Simulation summary

r2SCAN meta-GGA predicts that wurtzite AlN (space group P63mc) has an arithmetic mean of the Voigt and Reuss shear moduli of 133.8 GPa, a Young's modulus (Voigt–Reuss–Hill average) of 331.8 GPa, a C11 of 412.1 GPa, a C12 of 139.7 GPa and a C13 of 105.8 GPa. Measurements on it find a shear modulus of 130 GPa, a Young's modulus of 300 GPa (wurtzite, ceramic), a C11 of 410 GPa, a C12 of 140 GPa (wurtzite, 300 K) and a C13 of 99 GPa.